DFT results

Gd₃ScO₆ (R3̄) by PBE => density 6.82 g/cm³, energy above competing phases -5 meV/atom, cohesive energy 6.88 eV/atom
double perovskite LiBa₂IO₆ by PBE => density 5.91 g/cm³, energy above competing phases -29 meV/atom, cohesive energy 4.35 eV/atom